Computed values

Fe5As4 (space group I4/m), transition: Curie by r²SCAN linear response, Monte Carlo => Curie temperature by linear response 781 K